First-principles data

Au in Fm-3m, jump of one solute Ru atom into a neighboring Au vacancy, 2.92 Å jump with fractional vector 0, 0.5, 0.5 | r2SCAN + a wind-force scattering model (remark: this method missed its lab check; rough, as its electronic state may switch along the path; the functionals differ widely; not relaxed in its magnetic state; may depend on the cell's size) | electron-wind coefficient K = Z*<sub>wind</sub> ρ for current along the jump (negative for a push along the electron flow): -299 micro-ohm cm
Cu in Fm-3m, jump of one host Cu atom into a neighboring Cu vacancy, 2.53 Å jump with fractional vector 0, 0.5, 0.5 | r2SCAN + a wind-force scattering model (remark: this method missed its lab check) | electron-wind coefficient K = Z*<sub>wind</sub> ρ for current along the jump (negative for a push along the electron flow): -54 micro-ohm cm
W in Im-3m, jump of one solute Sn atom into a neighboring W vacancy, 2.74 Å jump with fractional vector 0.5, 0.5, 0.5 | PBEsol + a wind-force scattering model (remark: the same calculation in r2SCAN missed its lab check; its sign is often wrong in transition metals) | electron-wind coefficient K = Z*<sub>wind</sub> ρ for current along the jump (negative for a push along the electron flow): 43 micro-ohm cm
Ru in P6<sub>3</sub>/mmc, no. 194, migration of a substitutional Pt impurity atom into a neighboring V_Ru, 2.7 Å jump with fractional vector 1, 1, 0 | PBEsol + a wind-force scattering model (remark: the same calculation in r2SCAN missed its lab check; its sign is often wrong in transition metals) | electron-wind coefficient K = Z*<sub>wind</sub> ρ for current along the jump (negative for a push along the electron flow): -25 micro-ohm cm
Nb in Im-3m, no. 229, migration of a substitutional Sb impurity atom into a neighboring V_Nb, 2.86 Å jump with fractional vector 0.5, 0.5, 0.5 | r2SCAN + a wind-force scattering model (remark: this method missed its lab check; its sign is often wrong in transition metals) | electron-wind coefficient K = Z*<sub>wind</sub> ρ for current along the jump (negative for a push along the electron flow): 91 micro-ohm cm
Pd<sub>2</sub>Al<sub>3</sub> in P-3m1, no. 164, single Pd self-diffusion hop by the vacancy mechanism, 4.22 Å jump with fractional vector 1, 1, 0 | RPBE + a wind-force scattering model (remark: the same calculation in r2SCAN missed its lab check; its sign is often wrong in transition metals; the jump passes through an intermediate minimum) | electron-wind coefficient K = Z*<sub>wind</sub> ρ for current along the jump (negative for a push along the electron flow): -266 micro-ohm cm
CuAl in C2/m, jump of one host Al atom into a neighboring Al vacancy, 2.85 Å jump with fractional vector 0.19, -0.5, 0.08, from the 4i Al site whose nearest neighbor is Cu at 2.43 Å to an equivalent one, cell with β = 125° | RPBE + a wind-force scattering model (remark: the same calculation in r2SCAN missed its lab check) | electron-wind coefficient K = Z*<sub>wind</sub> ρ for current along the jump (negative for a push along the electron flow): -88 micro-ohm cm
Ag in Fm-3m, no. 225, migration of a substitutional Cu impurity atom into a neighboring V_Ag, 2.9 Å jump with fractional vector 0, 0.5, 0.5 | RPBE + a wind-force scattering model (remark: the same calculation in r2SCAN missed its lab check) | electron-wind coefficient K = Z*<sub>wind</sub> ρ for current along the jump (negative for a push along the electron flow): -103 micro-ohm cm